- Mg2Zr3O8 [C2/m]: PBEsol (remark: doubtful) hole mass (harmonic mean over directions) 1.802 m_e
- tetragonal CH₄N₂O [P4̄2₁m], at p = 3 GPa: rVV10 hole mass (harmonic mean over directions) 4.343 m_e